First-principles data

r2SCAN meta-GGA run on silicon aluminum oxynitride glass (Si0.69Al0.31O0.487N0.905) (remark: a learned potential made the glass) finished: static dielectric constant = 8.29
r2SCAN meta-GGA run on La0.5Zr0.26Ba0.24Ox glass (remark: a learned potential made the glass) finished: static dielectric constant = 21.2
r2SCAN meta-GGA run on Zn0.45Ge0.3W0.2Ga0.05Ox glass (remark: a learned potential made the glass) finished: static dielectric constant = 10.0
r2SCAN meta-GGA run on Te0.36S0.25Se0.25Ge0.14 glass (remark: a learned potential made the glass) finished: static dielectric constant = 16.1
r2SCAN meta-GGA run on Si0.7Ca0.22Al0.08Ox glass (remark: a learned potential made the glass) finished: static dielectric constant = 6.26
r2SCAN meta-GGA run on B0.56Y0.24Si0.2Ox glass (remark: a learned potential made the glass) finished: static dielectric constant = 7.81
r2SCAN meta-GGA run on TiTeOx glass (Ti:Te = 51:49) (remark: a learned potential made the glass) finished: static dielectric constant = 23.2
r2SCAN meta-GGA run on Se0.62S0.23P0.15 glass (remark: a learned potential made the glass) finished: static dielectric constant = 7.88